Calculated properties

[r2SCAN] Cr3FeRh4 in I4/mmm: field gradient Vzz (Fe) = -1.13 ×10²¹ V/m², field gradient's asymmetry (Fe) = 0.00, field gradient Vzz (Rh) = 2.51 ×10²¹ V/m², field gradient's asymmetry (Rh) = 0.44
[r2SCAN] Ca₃Zn₈In intermetallic in R3m: field gradient Vzz (In) = -2.26 ×10²¹ V/m², field gradient's asymmetry (In) = 0.00, quadrupole coupling size (In) = 42.2 MHz, highest NQR line (In) = 7.03 MHz
[r2SCAN+U+rVV10] V(NH3)3F3 in P21/c: field gradient Vzz (V) = -11.4 ×10²¹ V/m², field gradient's asymmetry (V) = 0.24, quadrupole coupling size (V) = 14.3 MHz, highest NQR line (V) = 3.05 MHz
[r2SCAN] SrCa₂Mg intermetallic in P4/mmm: field gradient Vzz (Sr) = -1.86 ×10²¹ V/m², field gradient's asymmetry (Sr) = 0.00, quadrupole coupling size (Sr) = 13.7 MHz, highest NQR line (Sr) = 2.29 MHz, field gradient Vzz (Ca) = 0.05 ×10²¹ V/m², field gradient's asymmetry (Ca) = 0.00
[r2SCAN] LaY5Mg6 in Cmmm: field gradient Vzz (La) = -0.26 ×10²¹ V/m², field gradient's asymmetry (La) = 0.38, quadrupole coupling size (La) = 1.31 MHz, highest NQR line (La) = 0.277 MHz
[r2SCAN+rVV10] gallium chromium telluride (GaCr₂Te₄) in Fd-3m: field gradient Vzz (Ga) = 0.00 ×10²¹ V/m², field gradient Vzz (Cr) = -0.78 ×10²¹ V/m², field gradient's asymmetry (Cr) = 0.00, quadrupole coupling size (Cr) = 2.82 MHz, highest NQR line (Cr) = 1.41 MHz, field gradient Vzz (Te) = 27.0 ×10²¹ V/m²
[r2SCAN] YZn₉In₂ intermetallic in R-3m: field gradient Vzz (Y) = 2.51 ×10²¹ V/m², field gradient's asymmetry (Y) = 0.00, field gradient Vzz (In) = -5.39 ×10²¹ V/m², field gradient's asymmetry (In) = 0.00, quadrupole coupling size (In) = 101 MHz, highest NQR line (In) = 16.8 MHz
[r2SCAN] Cr₂Ti₄C₃P₃ in C2/c: field gradient Vzz (Cr) = -1.28 ×10²¹ V/m², field gradient's asymmetry (Cr) = 0.86, quadrupole coupling size (Cr) = 4.64 MHz, highest NQR line (Cr) = 2.59 MHz
[r2SCAN] Ba₈PtAg₂ intermetallic in C2/m: field gradient Vzz (Ag) = -3.53 ×10²¹ V/m², field gradient's asymmetry (Ag) = 0.11
[r2SCAN] Fe₃Si (triiron silicide) in I4/mmm: field gradient Vzz (Si) = 0.01 ×10²¹ V/m²
[r2SCAN] Sc3Zr2S8 in C2/m: field gradient Vzz (Zr) = -2.54 ×10²¹ V/m², field gradient's asymmetry (Zr) = 0.42, quadrupole coupling size (Zr) = 10.8 MHz, highest NQR line (Zr) = 3.14 MHz
[r2SCAN+rVV10] C₂₂H₂₆CdN₄O₆ in C2: field gradient Vzz (Cd) = 7.70 ×10²¹ V/m², field gradient's asymmetry (Cd) = 0.41
[r2SCAN] Ba2Eu(AsO4)2 in R-3m: field gradient Vzz (Ba) = -11.2 ×10²¹ V/m², field gradient's asymmetry (Ba) = 0.00, quadrupole coupling size (Ba) = 63.8 MHz, highest NQR line (Ba) = 31.9 MHz, field gradient Vzz (Eu) = -21.1 ×10²¹ V/m², field gradient's asymmetry (Eu) = 0.00
[r2SCAN] LuGaB₂O₆ in R-3: field gradient Vzz (O) = -7.02 ×10²¹ V/m², field gradient's asymmetry (O) = 0.77, quadrupole coupling size (O) = 4.34 MHz, highest NQR line (O) = 1.19 MHz
[r2SCAN] YRh₄CuGa₂ intermetallic in P4/mmm: field gradient Vzz (Y) = 1.23 ×10²¹ V/m², field gradient's asymmetry (Y) = 0.00, field gradient Vzz (Rh) = -2.57 ×10²¹ V/m², field gradient's asymmetry (Rh) = 0.52, field gradient Vzz (Cu) = 1.06 ×10²¹ V/m², field gradient's asymmetry (Cu) = 0.00
[r2SCAN] Co6InAs4 in P-6m2: field gradient Vzz (In) = -1.05 ×10²¹ V/m², field gradient's asymmetry (In) = 0.03, quadrupole coupling size (In) = 19.5 MHz, highest NQR line (In) = 3.26 MHz
[r2SCAN+rVV10] C₂₀H₁₂FIO₂S in P-1: field gradient Vzz (S) = -19.7 ×10²¹ V/m², field gradient's asymmetry (S) = 0.17, quadrupole coupling size (S) = 33.0 MHz, highest NQR line (S) = 16.6 MHz, field gradient Vzz (I) = 109 ×10²¹ V/m², field gradient's asymmetry (I) = 0.05
[r2SCAN] Mn2ZnGa in I4/mmm: field gradient Vzz (Mn) = 3.97 ×10²¹ V/m², field gradient's asymmetry (Mn) = 0.00, quadrupole coupling size (Mn) = 31.7 MHz, highest NQR line (Mn) = 9.50 MHz, field gradient Vzz (Zn) = -2.98 ×10²¹ V/m², field gradient's asymmetry (Zn) = 0.00
[r2SCAN] RhPtGa intermetallic in Pnma: field gradient Vzz (Rh) = -2.63 ×10²¹ V/m², field gradient's asymmetry (Rh) = 0.20, field gradient Vzz (Ga) = 5.69 ×10²¹ V/m², field gradient's asymmetry (Ga) = 0.10, quadrupole coupling size (Ga) = 23.5 MHz, highest NQR line (Ga) = 11.8 MHz
[r2SCAN] MgNb₂O₆ (magnesium niobate) in C2/m: field gradient Vzz (Mg) = -3.02 ×10²¹ V/m², field gradient's asymmetry (Mg) = 0.60, quadrupole coupling size (Mg) = 14.5 MHz, highest NQR line (Mg) = 4.11 MHz, field gradient Vzz (Nb) = 7.22 ×10²¹ V/m², field gradient's asymmetry (Nb) = 0.59
[r2SCAN] Ba5Pd2Zn5 in C2/m: field gradient Vzz (Pd) = 5.95 ×10²¹ V/m², field gradient's asymmetry (Pd) = 0.32, quadrupole coupling size (Pd) = 94.9 MHz, highest NQR line (Pd) = 27.9 MHz
[r2SCAN] Ca₂Zn₃Al intermetallic in Cm: field gradient Vzz (Al) = 1.22 ×10²¹ V/m², field gradient's asymmetry (Al) = 0.23, quadrupole coupling size (Al) = 4.33 MHz, highest NQR line (Al) = 1.28 MHz
[r2SCAN+U] PbNpP₂O₈ in R-3: field gradient Vzz (Pb) = 7.87 ×10²¹ V/m², field gradient's asymmetry (Pb) = 0.00, field gradient Vzz (P) = -2.81 ×10²¹ V/m², field gradient's asymmetry (P) = 0.00
[r2SCAN] UMoO₆ (uranyl molybdate) in P2₁/c: field gradient Vzz (U) = 88.5 ×10²¹ V/m², field gradient's asymmetry (U) = 0.25, field gradient Vzz (Mo) = 5.65 ×10²¹ V/m², field gradient's asymmetry (Mo) = 0.13, quadrupole coupling size (Mo) = 3.01 MHz, highest NQR line (Mo) = 0.899 MHz
[r2SCAN] Ba₃Au₄Al₄ intermetallic in I-43m: field gradient Vzz (Ba) = -13.2 ×10²¹ V/m², field gradient's asymmetry (Ba) = 0.00, quadrupole coupling size (Ba) = 75.6 MHz, highest NQR line (Ba) = 37.8 MHz, field gradient Vzz (Al) = -0.57 ×10²¹ V/m², field gradient's asymmetry (Al) = 0.00
[r2SCAN+rVV10] RhSbBr₆ in C2: field gradient Vzz (Rh) = 1.02 ×10²¹ V/m², field gradient's asymmetry (Rh) = 0.60, field gradient Vzz (Sb) = 3.70 ×10²¹ V/m², field gradient's asymmetry (Sb) = 0.20, quadrupole coupling size (Sb) = 48.5 MHz, highest NQR line (Sb) = 14.4 MHz
[r2SCAN] LaRh₂Pt intermetallic in R-3m: field gradient Vzz (Rh) = -6.23 ×10²¹ V/m², field gradient's asymmetry (Rh) = 0.63
[r2SCAN+rVV10] Ga₂CuSe₃Br in Cm: field gradient Vzz (Cu) = 2.49 ×10²¹ V/m², field gradient's asymmetry (Cu) = 0.65, quadrupole coupling size (Cu) = 13.3 MHz, highest NQR line (Cu) = 7.09 MHz, field gradient Vzz (Br) = 34.9 ×10²¹ V/m², field gradient's asymmetry (Br) = 0.64
[r2SCAN+rVV10] rubidium niobium bromide (RbNb₄Br₁₁) in Pmma: field gradient Vzz (Rb) = 0.60 ×10²¹ V/m², field gradient's asymmetry (Rb) = 0.81, quadrupole coupling size (Rb) = 1.94 MHz, highest NQR line (Rb) = 1.07 MHz
[r2SCAN] Sc₂CoPt₉ intermetallic in P4/mmm: field gradient Vzz (Sc) = -0.01 ×10²¹ V/m², field gradient Vzz (Co) = -3.47 ×10²¹ V/m², field gradient's asymmetry (Co) = 0.00, quadrupole coupling size (Co) = 35.3 MHz, highest NQR line (Co) = 7.56 MHz
[r2SCAN] LaPtInGa2 in P4/nmm: field gradient Vzz (La) = 8.37 ×10²¹ V/m², field gradient's asymmetry (La) = 0.00, quadrupole coupling size (La) = 41.7 MHz, highest NQR line (La) = 8.94 MHz, field gradient Vzz (In) = -9.99 ×10²¹ V/m², field gradient's asymmetry (In) = 0.00
[r2SCAN] hafnium titanium aluminum carbide (Hf₂TiAlC) in P4/mmm: field gradient Vzz (C) = -0.74 ×10²¹ V/m², field gradient's asymmetry (C) = 0.00